DFT results

r²SCAN gives carbon-site fluorine in cubic copper(I) tetracyanoborate (space group P-43m) (1 of 16 replaced) (remark: doubtful: this method may have relaxed the cell to another structure than the given one) a substitution energy E_sub of 1.99 eV.
SevenNet-0 (machine-learned potential) predicts that gold-site gallium in monoclinic Zr2AuAl2 (space group C2/m) (1 of 6 replaced) has a substitution energy E_sub of 0.28 eV.
rVV10 predicts that Mo substituting for Pd in HfPd2Te6 (space group P-3m1) (1 in 8) has a substitution energy E_sub of 1.03 eV.
PET-OMat-S (machine-learned potential) predicts that bromine-site tellurium in tetragonal lithium bromide (space group P4_2/mnm) (1 of 16 replaced) has a substitution energy E_sub of 3.10 eV.
HSE gives Cu substituting for Pd (site 2 of 3) in La2Pd4BiSb3 (space group P-4m2) (1 in 16) (remark: doubtful: it includes the strain energy of another functional's geometry) a substitution energy E_sub of 0.97 eV.
r²SCAN+D3(BJ) predicts that sulfur-site fluorine in trigonal HfTaSSe3 (space group P3m1) (1 of 4 replaced) has a substitution energy E_sub of -1.45 eV.
SevenNet-0 (machine-learned potential) predicts that gallium-site calcium (site 2 of 2) in beta-gallium(III) selenide (space group Cc) (1 of 20 replaced) has a substitution energy E_sub of -1.44 eV.
HSE predicts that Bi substituting for Pb (next to 1 Se and 5 Te) in Pb4SeTe3 (space group P-1) (1 in 16) (remark: doubtful: it includes the strain energy of another functional's geometry) has a substitution energy E_sub of 1.20 eV.